Simulation summary

Compound, Space group, Theory, Single-crystal elastic constant C44 [GPa], ν (Hill average), Longitudinal wave velocity of the polycrystalline aggregate [km s⁻¹], Polycrystalline shear wave velocity [km s⁻¹], Debye temperature from elastic wave velocities [K]
InCoSb, F-43m, DFT (r2SCAN), 32.78, 0.328, 4.275, 2.162, 268.6